DFT results

With harmonic transition-state theory on optB88-vdW//rev-vdW-DF2, we obtain for the SiCl$_2$OH* → SiClOH* + Cl* step on ruthenium/silicon-terminated CsCl-type RuSi(110) (remark: the same calculation in rev-vdW-DF2 missed its lab check on barriers) a log10 of the forward rate constant in s⁻¹ (200 °C) of 6.4, a log10 of the forward rate constant in s⁻¹ (300 °C) of 7.6, a log10 of the forward rate constant in s⁻¹ (400 °C) of 8.4 and a log10 of the backward rate constant in s⁻¹ (300 °C, per site at unit coverages) of 10.9.
With harmonic transition-state theory on RPBE//rev-vdW-DF2, we obtain for the reaction Ru(C6H6)* + O* → Ru* + cyclo[CH(O)CHCHCHCHCH]* on Ru(10-15) (remark: the saddle is only one stage's, and another may be higher; DFT didn't follow the whole path) a log10 of the forward rate constant in s⁻¹ (200 °C, per site at unit coverages) of -15.3, a log10 of the forward rate constant in s⁻¹ (300 °C, per site at unit coverages) of -10.5, a log10 of the forward rate constant in s⁻¹ (400 °C, per site at unit coverages) of -7.2 and a log10 of the backward rate constant in s⁻¹ (300 °C, per site at unit coverages) of 6.0.
With harmonic transition-state theory on RPBE//rev-vdW-DF2, we obtain for the reaction Ni(iPr-amd)* + H* → Ni* + HiPr-amd* on Ni-terminated δ-Ni2Si(100) (axes b < a < c) (HiPr-amd: N,N'-diisopropylacetamidine, iPr-amd: N,N'-diisopropylacetamidinate) (remark: the saddle is only one stage's, and another may be higher; DFT didn't follow the whole path) a log10 of the forward rate constant in s⁻¹ (200 °C, per site at unit coverages) of 6.6, a log10 of the forward rate constant in s⁻¹ (300 °C, per site at unit coverages) of 7.9, a log10 of the forward rate constant in s⁻¹ (400 °C, per site at unit coverages) of 8.8 and a log10 of the backward rate constant in s⁻¹ (300 °C, per site at unit coverages) of 5.2.
Calculations on the step from cyclo[C(CHCH)CHCHCHCH]* and O* (initial state) to cyclo[C(CHC)CHCHCHCH]* and OH* (final state) on the Ir(111) facet with harmonic transition-state theory on r²SCAN+rVV10//rev-vdW-DF2 (remark: the same calculation in rev-vdW-DF2 missed its lab check on barriers) yield a log10 of the forward rate constant in s⁻¹ (200 °C, per site at unit coverages) of -1.0, a log10 of the forward rate constant in s⁻¹ (300 °C, per site at unit coverages) of 1.5, a log10 of the forward rate constant in s⁻¹ (400 °C, per site at unit coverages) of 3.3 and a log10 of the backward rate constant in s⁻¹ (300 °C, per site at unit coverages) of 4.0.
With harmonic transition-state theory on rev-vdW-DF2, we obtain for the reaction cyclo[CH(SiCl)CHCHCHCH]* → cyclo[CH(Si)CHCHCHCH]* + Cl* on Si/Ti-terminated C54-TiSi2(131) (axes a < b < c) (remark: this method missed its lab check on barriers; the barrier may be too low, as DFT didn't follow the whole path) a log10 of the forward rate constant in s⁻¹ (200 °C) of 8.4, a log10 of the forward rate constant in s⁻¹ (300 °C) of 9.2, a log10 of the forward rate constant in s⁻¹ (400 °C) of 9.7 and a log10 of the backward rate constant in s⁻¹ (300 °C, per site at unit coverages) of 0.3.
Calculations on the reaction MoCl* → Mo* + Cl* on Si-terminated tetragonal MoSi2(112) precovered with 7.3 Si per nm² (lateral cell area: 1.24 nm²) with harmonic transition-state theory on RPBE//rev-vdW-DF2 (remark: the surface itself rearranges; the layer rearranges into a higher form than its reference, and a lower one may exist; the saddle has no imaginary mode on a rigid slab; the search may have missed a lower arrangement of the layer) yield a log10 of the forward rate constant in s⁻¹ (200 °C) of 8.4, a log10 of the forward rate constant in s⁻¹ (300 °C) of 9.1 and a log10 of the forward rate constant in s⁻¹ (400 °C) of 9.6.
With harmonic transition-state theory on RPBE//rev-vdW-DF2, we obtain for the reaction CH3CH2CH2* → CH3CHCH2* + H* on Al-terminated γ-TiAl(110) a log10 of the forward rate constant in s⁻¹ (200 °C) of 1.0, a log10 of the forward rate constant in s⁻¹ (300 °C) of 3.0, a log10 of the forward rate constant in s⁻¹ (400 °C) of 4.5 and a log10 of the backward rate constant in s⁻¹ (300 °C, per site at unit coverages) of 3.3.
With harmonic transition-state theory on r²SCAN+rVV10//rev-vdW-DF2, we obtain for the reaction MoCl$_5$* + B* → MoCl$_4$* + BCl* on Mo(110) precovered with 23.2 B per nm² (lateral cell area: 1.12 nm²) (remark: the same calculation in rev-vdW-DF2 missed its lab check on clean surfaces' barriers; the barrier may be too low, as DFT didn't follow the whole path; DFT didn't follow the whole path) a log10 of the forward rate constant in s⁻¹ (200 °C, per site at unit coverages) of 8.5, a log10 of the forward rate constant in s⁻¹ (300 °C, per site at unit coverages) of 9.2 and a log10 of the forward rate constant in s⁻¹ (400 °C, per site at unit coverages) of 9.7.